Simulation summary

compound & space group & case & theory & result & experimental value \\
\hline
wurtzite InN(11-20) & - & 7.2 Å thick layer & r²SCAN0 & calculated band gap 2.1 eV & bulk InN (P63mc): band gap = 0.69 eV \\
orthorhombic perovskite BaHfS3 & - & - & HSE06@PBE & calculated band gap 2.2 eV & - \\
rutile GeO2(100) & - & 4.4 Å thick layer & r²SCAN & surface energy 1.2 J/m² & - \\
Ag2CuAl(11-20) & P3m1, No. 156 & 4.2 Å thick layer & PBEsol & mean distance to the nearest neighbour 2.552 Å; distance between the film's outermost nuclei 2.946 Å; shortest distance between two atoms 2.366 Å & - \\